Within PBE0-D3(BJ)//ωB97X-D3(BJ), the gas-phase dissociative electron attachment e⁻ + SiF3(NHtBu) → SiF3 + NHtBu⁻ (remark: not checked against measurements) is found to have a thermodynamic threshold energy at 0 K of 4.07 eV.
Within r²SCAN-D4//ωB97X-D3(BJ), the gas-phase dissociative ionization e⁻ + MoOCl(OiPr) → MoOCl + OiPr⁺ (rearranged) + 2 e⁻ (remark: not checked against measurements) is found to have a thermodynamic threshold energy at 0 K of 9.82 eV.
Within PBE0-D3(BJ)//ωB97X-D3(BJ), the gas-phase ion-pair formation e⁻ + Zn(OEt)2 → Zn(OEt)⁻ + OEt⁺ (rearranged) + e⁻ (remark: not checked against measurements) is found to have a thermodynamic threshold energy at 0 K of 8.12 eV.
Within r²SCAN-D4//ωB97X-D3(BJ), the gas-phase dissociative ionization e⁻ + IrI(CO) → Ir(CO) + I⁺ + 2 e⁻ (remark: not checked against measurements; includes a large, rough spin-orbit shift; a ground state's spin is unsure) is found to have a thermodynamic threshold energy at 0 K of 12.83 eV.
the gas-phase dissociative electron attachment e⁻ + Zn(nBu) → Zn + nBu⁻ was studied in PBE0-D3(BJ)//ωB97X-D3(BJ) (remark: not checked against measurements), where its thermodynamic threshold energy at 0 K equals 0.66 eV.
the gas-phase dissociative electron attachment e⁻ + Mo(NtBu)2Cl2 → Mo(NtBu)2Cl + Cl⁻ was studied in B2GP-PLYP-D3(BJ)//ωB97X-D3(BJ) (remark: not checked against measurements; spin-contaminated), where its thermodynamic threshold energy at 0 K equals 1.06 eV.
Within PBE0-D3(BJ)//ωB97X-D3(BJ), the gas-phase ion-pair formation e⁻ + SbO2Cl → SbOCl⁺ + O⁻ + e⁻ (remark: not checked against measurements) is found to have a thermodynamic threshold energy at 0 K of 10.56 eV.
the gas-phase dissociative ionization e⁻ + C3F8 → n-C3F7⁺ + F + 2 e⁻ (parent molecule: octafluoropropane) was studied in ωB97M-V//ωB97X-D3(BJ), where its thermodynamic threshold energy at 0 K equals 14.37 eV.